Calculations on a (100) slab of Zr2O2STe (space group P21) (d_slab = 17.4 Å) with PBE yield an IP of 5.23 eV.
Calculations on CdSnSb2 (space group R3m) with PET-OMat-S (machine-learned potential) yield an elastic modulus C44 of 9.62 GPa.
Calculations on ordered Hf0.5Zr0.5S1.5Se0.5 (space group Pm) with PET-MAD-S 1.6+D3(BJ) (machine-learned potential) yield a softest optical mode frequency at q = 0 (negative if unstable) of 66.23 cm-1.
With optB88-vdW, we obtain for the (010) surface of Pb4SnS3Te2 (space group I4mm) (6.2 Å film) (remark: doubtful: it includes the strain energy of another functional's geometry) a γ_surf of 0.29 J/m2.
Calculations on a neutral Ga-on-B antisite (site 1 of 3) in GaAl2B3N6 (space group Cm) (36-atom cell) with r2SCAN+D4 yield a calculated largest spacing between adjacent energy levels near the Fermi level of 1.726 eV and a calculated energy of the lowest unoccupied state relative to the highest occupied state of 1.726 eV.
Calculations on a film, in (110) orientation, of CdSe (about 8 Å thick, with tellurium in place of the outermost selenium) with PBEsol (remark: doubtful) yield a density of electronic states g(E) within roughly 0.2 eV on either side of the Fermi level of 0.254 states/eV per atom.
With PBE, we obtain for IrPdGe (space group P4/nmm) a cell length a of 3.896 Å, a c of 6.334 Å, a mass density of 12.82 g/cm3, a mean distance to the closest neighbouring atom of 2.443 Å and a minimum interatomic distance of 2.416 Å.
With rev-vdW-DF2+U, we obtain for neutral antisite chromium on the sulfur sublattice (Cr_S) (next to 3 Cr) in MoCrS4 (space group P-6m2) (24-atom supercell) a M_tot per cell of 15.99 μ_B and a largest atomic spin magnetic moment of 4.464 μ_B.
Calculations on a (11-20) slab of KTiPBr (space group R3m) (d_slab = 7.5 Å) with LDA (remark: doubtful: the cells may differ in a second way, such as a distortion that only some of them made, so their differences needn't come from the stated change) yield an IP of 2.74 eV.
Calculations on neutral antisite yttrium on the mercury sublattice (Y_Hg) in Y3Hf3CoHg2 (space group Amm2) (27-atom cell, chemical potentials of the pure elements) with PBE (remark: doubtful: it includes the strain energy of another functional's geometry) yield a ΔEf of 1.42 eV.
With PET-OMat-S (machine-learned potential), we obtain for neutral antisite niobium on the tantalum sublattice (Nb_Ta) (site 1 of 3) in Ta5NbN6 (space group Pmm2) (24-atom cell, chemical potentials of the pure elements) a ΔEf of 0.09 eV.
With r2SCAN, we obtain for TaPb2SiGe4 (space group P-42m) an average volume per atom of 27.1 Å³/atom.
With PBEsol, we obtain for WN (space group P63mc) a density of electronic states g(E) within roughly 0.4 eV on either side of the Fermi level of 0.680 states/eV per atom.
Calculations on a neutral H interstitial in L11 NiCu (space group R-3m) (32-atom cell, Cu-rich) with SevenNet-0 (machine-learned potential) yield a ΔEf of -0.03 eV.
Calculations on a (010) slab of Ca2AgGe (space group Amm2) (d_slab = 3.9 Å) with PBE yield an electron work function of 2.31 eV.
In the lab, bulk LiNbO3 (R3c) shows a smallest direct gap of 3.9 eV (single crystal, 298 K, direct transition). Calculations on a (11-20) slab of trigonal LiNbO3 (d_slab = 10.3 Å) with r2SCAN yield a calculated minimum direct energy gap of 3.593 eV.